Formula	Space group	Theory	Remark	Result
TlMnRuO6	P312	r2SCAN meta-GGA	-	formation energy -1.32 eV/atom
AgNi2Cl6	P-31m	r2SCAN+U	-	V/N 20.6 Å3/atom
NaBa3SbO6	R-3c	r2SCAN meta-GGA	-	Pugh ratio (K/G) 2.07; speed of sound (longitudinal) 5.00 km s⁻¹; transverse sound velocity 2.71 km s⁻¹; Debye velocity 3.03 km s⁻¹; Debye temperature θD 353 K; minimum phonon thermal conductivity 0.89 W/m·K
Cu3FeS8	R-3	r2SCAN meta-GGA	-	average net Bader charge per Cu atom 0.67 e; average net Bader charge per Fe atom 0.86 e; average net Bader charge per S atom -0.36 e
Mg2PtSn	Cmc2_1	r2SCAN meta-GGA	metallic, and in good metals electrons carry most of the heat	Pugh ratio (K/G) 2.71; speed of sound (longitudinal) 4.06 km s⁻¹; transverse sound velocity 2.02 km s⁻¹; Debye velocity 2.27 km s⁻¹; Debye temperature θD 249 K; minimum phonon thermal conductivity 0.61 W/m·K
Ti2Au6Al	P42/mnm	r2SCAN meta-GGA	-	reflectance at a wavelength of 450 nm 46 %; reflectance at a wavelength of 550 nm 43 %; reflectance at a wavelength of 633 nm 45 %; reflectance at a wavelength of 650 nm 46 %
RbLu(SeO4)2	C2/m	r2SCAN shifted to the HSE06 gap	-	long-wavelength refractive index 1.62; optical permittivity ε_opt 2.61; n(589 nm) 1.63; long-wavelength refractive-index anisotropy 0.027; birefringence (λ = 589 nm) 0.028; Abbe's number 56
Ba2Sr5Bi3P2	I4/mmm	r2SCAN+rVV10	-	V/N 39.6 Å3/atom